Relaxed structures from a DFT study of a Ga dangling bond (backed by three N) near the interface of SiO2 on the polar faces of Al0.25Ga0.75N

They can include metastable forms and reference structures, such as a clean host or a free molecule. Learned potentials proposed many of the starting structures, and made any amorphous part.

A reaction's end (Al20ClGa59H6N75O73Si33, net moment 1 μB), relaxed in r2SCAN:
267
Lattice="11.4786 0 0 -0.4415 11.4701 0 0.8757 -0.6175 24.9292" pbc="T T T"
N 2.276 8.823 0.429
N 8.473 7.162 0.478
N 4.602 11.042 0.561
N 9.38 4.137 0.663
N 6.223 4.875 0.727
N 3.278 5.699 0.69
N 0.139 6.426 0.677
N 5.404 7.914 0.659
N 1.012 3.372 0.827
N 10.729 9.541 0.826
N 7.759 10.306 0.821
N 1.85 0.392 0.855
N 10.352 1.116 0.915
N 7.202 1.884 0.852
N 4.11 2.677 0.937
Ga 8.01 5.388 1.237
Ga 1.9 7.009 1.242
Ga 10.272 7.69 1.214
Ga 4.074 9.279 1.193
Ga 6.767 0.063 1.331
Ga 3.72 0.826 1.286
Ga 11.134 4.678 1.313
Ga 7.197 8.497 1.29
Al 1.025 10.043 1.266
Al 0.571 1.636 1.447
Ga 8.989 2.373 1.389
Ga 2.764 3.956 1.402
Al 5 6.155 1.353
Al 9.462 10.834 1.414
Ga 5.887 3.15 1.482
N 8.009 5.422 3.224
N 1.95 6.984 3.228
N 10.251 7.692 3.191
N 7.136 8.459 3.238
N 4.085 9.2 3.196
N 1.076 9.955 3.18
N 6.75 0.062 3.282
N 3.703 0.828 3.263
N 0.603 1.619 3.309
N 8.949 2.378 3.332
N 2.785 3.971 3.335
N 11.147 4.661 3.258
N 4.984 6.193 3.253
N 9.421 10.768 3.288
N 5.883 3.181 3.394
Ga 0.141 6.452 3.849
Al 5.399 7.959 3.844
Ga 10.757 9.472 3.841
Ga 1.928 0.299 3.855
Ga 10.3 1.095 3.91
Ga 7.182 1.848 3.946
Ga 4.095 2.628 3.928
Ga 1.011 3.413 3.928
Ga 9.37 4.184 3.902
Al 6.292 4.95 3.905
Al 3.24 5.719 3.885
Ga 8.491 7.194 3.871
Al 2.36 8.73 3.853
Ga 7.638 10.248 3.894
Ga 4.548 10.994 3.897
N 1.915 0.302 5.801
N 10.292 1.075 5.846
N 9.417 4.181 5.848
N 6.292 4.939 5.802
N 3.209 5.718 5.784
N 0.161 6.411 5.819
N 8.496 7.209 5.825
N 5.388 7.989 5.757
N 2.382 8.7 5.772
N 10.748 9.472 5.791
N 7.16 1.807 5.882
N 4.084 2.617 5.87
N 0.976 3.413 5.859
N 7.6 10.275 5.854
N 4.572 10.975 5.867
Ga 0.595 1.59 6.437
Ga 8.951 2.366 6.426
Al 11.159 4.659 6.436
Al 1.904 6.944 6.391
Ga 10.281 7.695 6.432
Al 4.112 9.216 6.426
Ga 1.038 9.984 6.421
Ga 9.409 10.74 6.427
Al 6.741 0.055 6.456
Ga 3.672 0.81 6.462
Ga 5.865 3.152 6.478
Ga 2.758 3.932 6.458
Ga 8.049 5.424 6.491
Ga 4.974 6.21 6.496
Ga 7.147 8.469 6.466
N 8.943 2.345 8.344
N 11.155 4.612 8.318
N 1.904 6.913 8.273
N 4.152 9.184 8.335
N 6.742 0.067 8.355
N 3.64 0.845 8.428
N 0.626 1.531 8.378
N 5.832 3.181 8.437
N 2.789 3.887 8.399
N 7.996 5.393 8.443
N 10.25 7.703 8.379
N 7.105 8.439 8.438
N 1.047 10.029 8.38
N 9.418 10.718 8.38
N 5.016 6.203 8.494
Ga 10.287 1.08 8.915
Ga 0.124 6.41 8.935
Ga 2.355 8.682 8.919
Al 1.91 0.301 8.999
Ga 7.182 1.87 9.011
Al 4.086 2.641 8.952
Ga 1.011 3.341 9.021
Ga 9.383 4.124 8.995
Ga 10.774 9.456 9.02
Ga 7.624 10.236 8.96
Ga 4.541 10.989 8.979
Al 6.278 4.91 9.124
Ga 3.212 5.671 9.08
Ga 8.483 7.181 9.063
Al 5.388 7.962 9.119
N 10.275 1.088 10.827
N 4.059 2.656 10.81
N 0.137 6.404 10.827
N 2.362 8.624 10.823
N 1.925 0.299 10.948
N 9.379 4.046 10.908
N 7.675 10.239 10.915
N 7.241 1.862 10.96
N 0.97 3.232 10.967
N 8.456 7.173 11.014
N 10.822 9.485 11.046
N 4.531 10.98 10.967
N 6.267 4.881 11.08
N 3.153 5.694 11.053
N 5.333 8.049 11.129
Ga 3.717 0.892 11.349
Ga 9.461 10.774 11.315
Ga 6.766 0.084 11.505
Al 0.519 1.468 11.547
Ga 11.161 4.608 11.454
Al 1.803 6.935 11.486
Al 8.998 2.315 11.553
Ga 5.806 3.04 11.604
Ga 8.105 5.336 11.647
Ga 7.184 8.488 11.578
Al 3.925 9.298 11.631
Ga 1.177 9.945 11.552
Ga 2.712 3.854 11.67
Ga 10.309 7.629 11.732
Ga 4.932 6.17 11.801
O 11.643 0.794 13.131
O 5.269 2.098 13.131
O 2.829 9.778 13.068
O 9.304 2.065 13.248
H 2.735 3.731 13.192
O 11.253 4.907 13.222
O 6.911 -0.23 13.262
O 8.584 5.245 13.393
Cl 1.213 7.417 13.517
O 7.593 8.92 13.548
O 5.075 6.122 13.634
Si 10.306 1.063 14.018
H 8.176 8.281 13.99
O 9.029 11.073 14.134
Si 10.003 5.212 14.16
Si 7.493 10.508 14.207
Si 5.322 2.452 14.71
Si 3.09 9.434 14.688
O 6.473 3.604 14.865
O 3.813 8.014 14.853
Si 4.341 6.493 15.027
O 10.05 6.621 15.046
O 4.174 10.585 14.956
O 3.829 2.903 15.155
O 10.142 4.107 15.332
O 3.103 5.449 15.288
O 10.795 1.589 15.462
O 6.772 10.47 15.644
O 5.8 1.258 15.703
O 1.236 3.465 15.678
Si 2.786 3.945 15.824
O 1.893 9.539 15.782
Si 5.74 -0.333 15.947
Si 11.171 3.08 16.014
O 7.861 5.617 16.009
Si 7.237 4.104 16.193
Si 9.056 6.703 16.313
O 5.267 6.548 16.393
O 8.708 8.311 16.488
O 10.968 9.714 16.668
O 8.252 2.995 16.792
Si 1.025 9.438 17.153
O 6.092 4.263 17.336
O 3.093 3.914 17.393
Si 9.523 9.44 17.359
O 4.834 10.698 17.416
O 10.763 3.099 17.597
O 8.649 10.786 17.626
Si 5.733 5.782 17.767
O 9.623 6.27 17.766
O 1.111 7.991 17.928
Si 9.214 2.988 18.108
O 1.512 10.587 18.217
O 7.063 6.335 18.566
Si 3.224 4.698 18.776
O 4.499 5.708 18.802
O 9.027 1.616 18.925
Si 8.581 5.829 18.947
O 9.894 8.93 18.854
Si 5.42 -0.362 18.971
Si 8.541 0.085 18.975
O 1.915 5.621 18.981
O 8.744 4.218 19.07
O 6.961 0.027 19.158
O 4.551 0.987 19.205
Si 1.455 7.136 19.289
Si 1.733 -0.316 19.737
O 3.429 3.506 19.836
O 4.529 9.804 19.841
O 2.115 1.244 19.935
O 2.68 7.899 20.008
Si 3.589 1.93 20.119
O 11.234 10.899 20.138
Si 10.004 9.863 20.188
O 9.027 6.527 20.323
O 11.677 6.938 20.314
O 8.697 10.792 20.278
Si 3.324 9.186 20.738
O 2.199 10.35 20.808
Si 10.291 7.165 21.103
O 10.137 8.76 21.342
O 4.275 1.94 21.579
O 5.788 -0.226 22.059
O 3.658 8.72 22.265
Si 5.222 1.165 22.608
O 10.171 6.485 22.605
O 6.159 8.629 23.129
O 5.356 4.197 23.195
O 1.574 7.289 23.199
O 11.481 4.244 23.263
O 2.749 4.689 23.311
O 6.42 1.934 23.392
O 10.178 1.898 23.359
O 8.775 4.099 23.351
O 7.406 6.25 23.37
O 8.188 -0.569 23.544
O 1.538 0.87 23.479
O 4.672 6.607 23.511
O 8.733 8.324 23.537
Si 2.688 8.377 23.541
Ga 6 10.367 23.494
O 10.324 10.344 23.612
O 4.123 0.596 23.74
Ga 7.014 3.716 23.712
Ga 1.181 5.555 23.651
Si 8.963 6.741 23.667
O 1.949 9.841 23.666
Si 10.197 3.444 23.773
Si 4.198 5.069 23.815
Si 6.148 7.227 23.808
Ga 11.27 0.586 23.865
Si 2.691 -0.081 24.025
Si 8.848 9.85 23.98
H 1.916 2.736 24.73
H 11.553 9.018 24.734
H 8.038 1.239 24.755
H 5.094 2.107 24.855

A reaction's end (Al20ClGa59H6N75O73Si33, net moment 1 μB), relaxed in HSE06:
267
Lattice="11.4786 0 0 -0.4415 11.4701 0 0.8757 -0.6175 24.9292" pbc="T T T"
N 2.271 8.832 0.449
N 8.465 7.172 0.486
N 4.587 11.05 0.584
N 9.368 4.152 0.678
N 6.208 4.886 0.743
N 3.263 5.709 0.711
N 0.13 6.44 0.693
N 5.393 7.921 0.681
N 0.999 3.388 0.843
N 10.721 9.554 0.836
N 7.745 10.309 0.839
N 1.842 0.405 0.868
N 10.336 1.132 0.926
N 7.185 1.896 0.865
N 4.093 2.69 0.958
Ga 7.995 5.402 1.241
Ga 10.261 7.704 1.222
Ga 4.062 9.287 1.21
Ga 6.755 0.076 1.339
Ga 3.707 0.839 1.302
Ga 11.12 4.693 1.325
Ga 1.889 7.024 1.255
Ga 7.184 8.501 1.296
Al 1.016 10.057 1.272
Al 0.556 1.65 1.449
Ga 8.972 2.388 1.392
Ga 2.749 3.97 1.42
Al 4.984 6.165 1.368
Al 9.45 10.849 1.415
Ga 5.87 3.163 1.493
N 7.987 5.441 3.227
N 1.929 7.005 3.24
N 10.23 7.711 3.198
N 7.111 8.475 3.241
N 4.061 9.219 3.207
N 1.057 9.975 3.188
N 6.723 0.083 3.287
N 3.68 0.847 3.276
N 0.584 1.64 3.311
N 8.925 2.402 3.333
N 11.125 4.685 3.271
N 4.96 6.211 3.267
N 9.398 10.789 3.289
N 5.86 3.2 3.403
N 2.762 3.994 3.353
Al 5.374 7.98 3.85
Ga 10.734 9.494 3.836
Ga 1.904 0.32 3.858
Ga 10.276 1.121 3.897
Ga 7.161 1.868 3.948
Ga 4.074 2.647 3.933
Ga 0.985 3.433 3.931
Ga 9.345 4.204 3.902
Al 6.27 4.968 3.906
Al 3.216 5.744 3.898
Ga 0.123 6.475 3.856
Ga 8.464 7.213 3.868
Al 2.338 8.75 3.863
Ga 7.609 10.267 3.883
Ga 4.524 11.012 3.903
N 1.879 0.329 5.805
N 10.261 1.113 5.83
N 9.387 4.21 5.848
N 6.263 4.963 5.8
N 3.178 5.75 5.802
N 0.138 6.444 5.831
N 8.459 7.234 5.817
N 5.352 8.017 5.76
N 2.349 8.729 5.785
N 10.713 9.503 5.784
N 7.557 10.302 5.835
N 7.132 1.835 5.881
N 4.054 2.639 5.873
N 0.944 3.438 5.861
N 4.534 10.998 5.869
Al 6.703 0.082 6.448
Ga 0.556 1.615 6.439
Ga 8.922 2.393 6.426
Ga 2.728 3.954 6.443
Al 11.128 4.689 6.425
Al 1.878 6.981 6.408
Ga 10.24 7.727 6.41
Al 4.078 9.242 6.435
Ga 1.001 10.014 6.419
Ga 9.362 10.783 6.391
Ga 3.636 0.833 6.463
Ga 5.835 3.177 6.473
Ga 8.018 5.45 6.482
Ga 4.954 6.239 6.489
Ga 7.112 8.502 6.455
N 6.689 0.104 8.337
N 8.909 2.385 8.344
N 11.123 4.661 8.309
N 1.879 6.968 8.316
N 9.348 10.778 8.316
N 3.591 0.87 8.425
N 0.578 1.571 8.382
N 5.793 3.212 8.429
N 2.755 3.916 8.382
N 7.961 5.421 8.433
N 10.195 7.739 8.353
N 7.062 8.474 8.416
N 4.102 9.214 8.351
N 0.99 10.065 8.379
N 4.997 6.233 8.485
Ga 10.235 1.098 8.927
Al 4.049 2.663 8.937
Ga 0.069 6.459 8.88
Al 1.859 0.335 8.995
Ga 7.142 1.897 8.996
Ga 0.974 3.386 8.998
Ga 9.352 4.161 8.984
Ga 3.212 5.683 9.032
Ga 8.421 7.217 9.033
Ga 2.313 8.765 8.952
Ga 10.669 9.53 8.955
Ga 7.578 10.279 8.952
Ga 4.502 11.023 8.985
Al 6.252 4.933 9.12
Al 5.359 7.998 9.13
N 10.228 1.115 10.832
N 4.013 2.678 10.791
N 11.576 6.495 10.809
N 1.854 0.322 10.943
N 7.197 1.901 10.938
N 0.935 3.318 10.94
N 9.374 4.106 10.897
N 2.278 8.717 10.917
N 10.641 9.549 10.901
N 7.593 10.291 10.862
N 3.135 5.721 11.023
N 8.423 7.204 10.987
N 4.468 11.01 10.959
N 6.25 4.907 11.079
N 5.3 8.065 11.106
Al 1.812 6.965 11.211
Ga 3.657 0.911 11.338
Ga 6.707 0.114 11.5
Al 0.478 1.553 11.487
Al 8.956 2.367 11.51
Ga 11.137 4.671 11.48
Ga 10.207 7.719 11.478
Ga 0.942 9.99 11.541
Ga 9.323 10.837 11.468
Ga 5.764 3.058 11.59
Ga 2.687 3.873 11.653
Ga 8.089 5.375 11.656
Ga 7.151 8.549 11.651
Al 3.929 9.327 11.699
Ga 4.926 6.215 11.782
O 11.696 1.092 13.131
O 5.197 2.089 13.089
H 10.682 8.171 13.122
O 9.256 2.193 13.208
H 2.733 3.745 13.176
O 11.366 5.257 13.181
O 6.882 -0.179 13.253
O 3.189 9.66 13.269
O 8.697 5.286 13.358
O 7.645 8.917 13.389
O 5.016 6.109 13.606
O 9.089 11.108 13.587
Cl 0.319 9.251 13.668
Si 10.278 1.161 13.889
Si 7.556 10.412 13.975
Si 10.092 5.283 14.158
Si 5.318 2.275 14.694
Si 3.279 9.22 14.842
O 6.46 3.438 14.895
O 3.317 7.621 14.891
Si 4.237 6.304 15.005
O 10.109 6.621 15.113
O 3.835 2.635 15.245
O 10.276 4.059 15.19
O 3.13 5.134 15.213
O 4.688 9.834 15.265
O 10.619 1.502 15.431
O 5.741 0.972 15.538
O 7.166 10.554 15.539
O 1.248 3.186 15.662
Si 2.781 3.693 15.847
O 2.105 9.619 15.922
Si 11.149 2.963 15.966
O 7.876 5.576 15.963
Si 5.625 10.926 15.961
Si 7.242 4.061 16.165
O 5.21 6.464 16.331
Si 9.045 6.701 16.317
O 8.771 8.299 16.589
O 11.053 9.709 16.724
O 8.283 2.991 16.781
Si 1.121 9.444 17.21
O 6.1 4.228 17.304
O 3.013 3.826 17.42
Si 9.6 9.429 17.429
O 10.761 3.071 17.545
O 5.298 10.713 17.511
Si 5.729 5.746 17.715
O 9.608 6.203 17.752
O 8.689 10.742 17.756
O 1.187 7.982 17.961
Si 9.23 2.973 18.105
O 1.568 10.583 18.29
O 7.055 6.298 18.525
O 4.495 5.675 18.74
Si 3.233 4.655 18.765
O 9.082 1.613 18.939
Si 8.572 5.798 18.935
O 10.024 8.942 18.919
O 1.95 5.599 19.026
Si 5.586 -0.376 19.06
Si 8.628 0.08 19.098
O 8.748 4.189 19.078
O 4.628 0.93 19.206
Si 1.496 7.119 19.322
O 7.075 0.054 19.461
Si 1.827 -0.312 19.798
O 3.529 3.485 19.823
O 4.612 9.762 19.853
O 2.198 1.251 19.952
Si 3.683 1.909 20.106
O 2.703 7.9 20.055
O 9.033 6.524 20.294
O 11.697 6.903 20.324
Si 10.121 9.857 20.261
O 11.358 10.878 20.264
O 8.849 10.821 20.382
Si 3.398 9.175 20.762
O 2.329 10.381 20.85
Si 10.299 7.137 21.094
O 10.194 8.724 21.387
O 4.355 1.947 21.566
O 5.771 -0.238 22.118
O 3.687 8.703 22.299
Si 5.237 1.17 22.639
O 10.14 6.46 22.595
O 5.348 4.2 23.224
O 1.581 7.3 23.229
O 6.17 8.626 23.161
O 11.474 4.261 23.29
O 2.747 4.697 23.335
O 6.426 1.94 23.427
O 10.177 1.918 23.376
O 8.768 4.109 23.378
O 7.399 6.253 23.392
O 1.525 0.871 23.506
O 4.671 6.608 23.538
Ga 5.997 10.356 23.533
O 8.179 -0.57 23.579
O 8.737 8.326 23.551
Si 2.698 8.383 23.56
O 10.312 10.351 23.65
Ga 7.007 3.724 23.728
Ga 1.184 5.566 23.667
Si 8.956 6.742 23.671
O 1.974 9.853 23.683
O 4.104 0.644 23.756
Si 10.191 3.46 23.791
Si 4.193 5.074 23.838
Si 6.144 7.225 23.834
Ga 11.256 0.595 23.874
Si 2.69 -0.065 24.038
Si 8.839 9.848 24.001
H 1.904 2.75 24.749
H 11.545 9.037 24.746
H 8.014 1.252 24.771
H 5.068 2.117 24.877

A reaction's end (Al20ClGa59H6N75O73Si33, net moment 1 μB), relaxed in HSE06:
267
Lattice="11.4786 0 0 -0.4415 11.4701 0 0.8757 -0.6175 24.9292" pbc="T T T"
N 2.28 8.827 0.441
N 8.473 7.171 0.484
N 4.6 11.048 0.577
N 9.379 4.145 0.672
N 6.221 4.88 0.734
N 3.278 5.702 0.698
N 0.141 6.43 0.688
N 5.405 7.919 0.672
N 1.012 3.376 0.838
N 10.73 9.545 0.835
N 7.756 10.308 0.838
N 1.853 0.396 0.871
N 10.348 1.124 0.927
N 7.199 1.89 0.865
N 4.11 2.679 0.949
Ga 8.007 5.395 1.238
Ga 1.902 7.014 1.248
Ga 10.273 7.695 1.22
Ga 4.074 9.284 1.202
Ga 6.766 0.07 1.341
Ga 3.721 0.831 1.301
Ga 11.133 4.682 1.32
Ga 7.196 8.498 1.297
Al 1.026 10.047 1.271
Ga 8.986 2.381 1.396
Ga 2.765 3.96 1.407
Al 4.998 6.159 1.358
Al 9.463 10.84 1.419
Al 0.569 1.641 1.455
Ga 5.884 3.157 1.491
N 8.006 5.427 3.225
N 1.948 6.988 3.231
N 10.248 7.696 3.195
N 7.132 8.463 3.242
N 4.082 9.205 3.2
N 1.075 9.959 3.186
N 6.746 0.067 3.29
N 3.701 0.834 3.273
N 0.601 1.624 3.315
N 8.945 2.385 3.337
N 2.782 3.977 3.34
N 11.143 4.667 3.263
N 4.98 6.197 3.257
N 9.418 10.772 3.292
N 5.88 3.187 3.401
Ga 0.14 6.456 3.85
Al 5.395 7.963 3.846
Ga 10.754 9.475 3.84
Ga 1.925 0.303 3.856
Ga 10.295 1.101 3.907
Ga 7.178 1.854 3.949
Ga 4.092 2.636 3.932
Ga 1.008 3.42 3.929
Ga 9.366 4.19 3.903
Al 6.289 4.955 3.906
Al 3.237 5.725 3.888
Ga 8.486 7.198 3.872
Al 2.359 8.732 3.855
Ga 7.633 10.252 3.893
Ga 4.545 10.997 3.901
N 1.91 0.306 5.801
N 10.286 1.08 5.843
N 9.411 4.186 5.846
N 6.286 4.943 5.802
N 3.205 5.721 5.785
N 0.156 6.416 5.817
N 8.489 7.213 5.822
N 5.383 7.991 5.755
N 2.377 8.704 5.772
N 10.742 9.476 5.788
N 7.154 1.813 5.882
N 4.078 2.623 5.873
N 0.971 3.418 5.858
N 7.594 10.279 5.851
N 4.565 10.979 5.867
Ga 0.588 1.595 6.43
Ga 8.946 2.371 6.421
Al 11.154 4.664 6.432
Al 1.9 6.947 6.387
Ga 10.274 7.698 6.425
Al 4.108 9.218 6.419
Ga 1.032 9.988 6.414
Ga 9.402 10.746 6.418
Al 6.736 0.059 6.451
Ga 3.666 0.815 6.458
Ga 5.859 3.158 6.475
Ga 2.752 3.938 6.456
Ga 8.042 5.428 6.487
Ga 4.968 6.215 6.493
Ga 7.14 8.473 6.46
N 6.735 0.072 8.347
N 8.936 2.35 8.338
N 11.148 4.617 8.311
N 1.899 6.918 8.268
N 4.146 9.187 8.326
N 3.632 0.848 8.424
N 0.616 1.538 8.369
N 5.825 3.186 8.432
N 2.782 3.894 8.396
N 7.988 5.396 8.435
N 10.24 7.704 8.368
N 7.098 8.442 8.429
N 1.037 10.031 8.371
N 9.407 10.723 8.368
N 5.008 6.207 8.488
Ga 10.278 1.083 8.903
Al 4.079 2.648 8.946
Ga 0.117 6.415 8.922
Ga 2.352 8.688 8.906
Ga 7.614 10.24 8.947
Al 1.897 0.306 8.978
Ga 7.175 1.875 9
Ga 1.004 3.347 9.011
Ga 9.375 4.129 8.985
Ga 10.758 9.458 9
Ga 4.535 10.989 8.964
Al 6.271 4.915 9.121
Ga 3.206 5.678 9.077
Ga 8.473 7.183 9.054
Al 5.382 7.964 9.112
N 10.265 1.089 10.812
N 4.051 2.654 10.805
N 0.131 6.409 10.811
N 2.356 8.637 10.812
N 1.908 0.298 10.927
N 7.233 1.865 10.946
N 9.372 4.054 10.896
N 7.663 10.244 10.899
N 4.521 10.982 10.946
N 0.959 3.24 10.955
N 3.143 5.703 11.05
N 8.444 7.174 11
N 10.798 9.489 11.017
N 6.258 4.885 11.075
N 5.327 8.051 11.115
Ga 3.699 0.884 11.303
Ga 9.444 10.779 11.301
Ga 11.152 4.616 11.448
Ga 6.754 0.087 11.488
Al 0.507 1.477 11.523
Al 8.991 2.321 11.53
Al 1.791 6.947 11.473
Ga 1.142 9.944 11.488
Ga 5.8 3.044 11.595
Ga 8.098 5.341 11.641
Ga 7.176 8.493 11.558
Al 3.924 9.301 11.627
Ga 2.703 3.857 11.658
Ga 10.3 7.63 11.717
Ga 4.923 6.178 11.794
O 11.644 0.814 13.108
O 5.285 2.13 13.133
O 2.906 9.743 13.086
O 6.889 -0.243 13.242
O 9.307 2.083 13.222
H 2.731 3.721 13.183
O 11.244 4.944 13.21
O 8.582 5.247 13.385
Cl 1.166 7.486 13.48
O 7.596 8.928 13.526
O 5.061 6.148 13.628
Si 10.304 1.076 13.983
H 8.19 8.3 13.963
O 9.024 11.085 14.06
Si 9.996 5.22 14.156
Si 7.493 10.516 14.173
Si 5.325 2.449 14.713
Si 3.106 9.41 14.705
O 6.463 3.606 14.895
O 3.776 7.975 14.916
Si 4.335 6.469 15.034
O 4.193 10.541 15.017
O 10.034 6.62 15.051
O 3.827 2.876 15.164
O 10.156 4.107 15.317
O 3.105 5.415 15.266
O 10.781 1.587 15.435
O 6.808 10.488 15.623
O 5.805 1.247 15.688
O 1.238 3.438 15.672
Si 2.784 3.921 15.821
O 1.88 9.54 15.771
Si 5.773 -0.338 15.958
Si 11.169 3.069 15.998
O 7.861 5.606 16.025
Si 7.239 4.096 16.215
Si 9.051 6.697 16.323
O 5.268 6.502 16.395
O 8.709 8.302 16.509
O 10.961 9.708 16.685
O 8.264 2.991 16.797
Si 1.025 9.435 17.148
O 3.083 3.92 17.389
O 6.111 4.244 17.371
Si 9.52 9.432 17.379
O 4.919 10.708 17.444
O 10.769 3.084 17.582
O 8.639 10.77 17.656
Si 5.74 5.763 17.779
O 9.622 6.261 17.77
O 1.12 7.994 17.935
Si 9.227 2.98 18.108
O 1.516 10.587 18.205
O 7.067 6.321 18.579
Si 3.224 4.692 18.775
O 4.502 5.694 18.807
O 9.044 1.612 18.926
O 9.896 8.925 18.87
Si 5.453 -0.362 19
Si 8.556 0.084 19.003
O 1.921 5.621 18.989
Si 8.587 5.817 18.952
O 8.763 4.209 19.072
O 6.984 0.037 19.231
O 4.568 0.978 19.216
Si 1.463 7.136 19.292
Si 1.747 -0.324 19.725
O 3.431 3.494 19.825
O 2.13 1.234 19.928
O 4.547 9.8 19.855
O 2.693 7.894 20.006
Si 3.599 1.922 20.117
O 11.255 10.886 20.137
Si 10.022 9.86 20.197
O 9.04 6.517 20.322
O 11.686 6.941 20.32
O 8.729 10.802 20.301
Si 3.334 9.179 20.737
O 2.212 10.34 20.791
Si 10.296 7.163 21.103
O 10.146 8.756 21.348
O 4.276 1.942 21.579
O 5.785 -0.213 22.089
O 3.651 8.717 22.268
Si 5.213 1.177 22.621
O 10.161 6.495 22.608
O 5.365 4.229 23.195
O 1.58 7.294 23.224
O 6.153 8.638 23.152
O 11.476 4.262 23.279
O 2.757 4.698 23.323
O 10.188 1.912 23.371
O 6.4 1.955 23.407
O 8.774 4.105 23.369
O 7.406 6.262 23.383
O 1.535 0.868 23.507
O 4.669 6.623 23.533
Ga 6.002 10.374 23.513
O 8.187 -0.564 23.574
O 8.728 8.333 23.55
Si 2.695 8.379 23.553
O 10.319 10.35 23.644
Ga 7.011 3.728 23.718
Ga 1.19 5.559 23.663
Si 8.961 6.752 23.674
O 1.966 9.846 23.685
O 4.115 0.614 23.752
Si 10.197 3.456 23.785
Si 4.203 5.082 23.824
Si 6.149 7.234 23.824
Ga 11.266 0.592 23.878
Si 2.693 -0.075 24.044
Si 8.845 9.854 24.002
H 1.914 2.73 24.745
H 11.555 9.029 24.746
H 8.035 1.243 24.771
H 5.099 2.101 24.868
